Calculated properties

1. Al3BAs4 (P-43m): DFT (PBE) min. optical phonon freq. at Γ (imag. as negative) 104.3 cm⁻¹
2. CuW (P4/mmm), ε_biax = -2% in the (001) plane: DFT (PBEsol) min. optical phonon freq. at Γ (imag. as negative) 151.7 cm⁻¹
3. AlB3N4 (Imm2), P = 3 GPa: GFN1-xTB (tight binding) min. optical phonon freq. at Γ (imag. as negative) -325.1 cm⁻¹
4. AlB3N2P2 (Cm): GFN1-xTB (tight binding) min. optical phonon freq. at Γ (imag. as negative) 193.3 cm⁻¹